{"formula": "In solute at the Σ13 (431)/[-111] symmetrical tilt grain boundary of bcc Mo", "case": "Mo substitutional site, 2.9 Å off the boundary plane, 1 solute/1.01 nm²", "xc": "r2SCAN", "remark": "this method missed its lab check", "segregation energy relative to a substitutional site in bulk Mo (negative = favorable segregation) [eV]": -0.01}